We ran DFT (PBEsol) on Mn2Pd3 intermetallic (#139) (remark: not the ground state) and found that its mean atomic volume is 14.4 Å^3/atom.
We ran r2SCAN meta-GGA on Li2Al2SeS3 (C2) and found that its mean atomic volume is 20.5 Å^3/atom.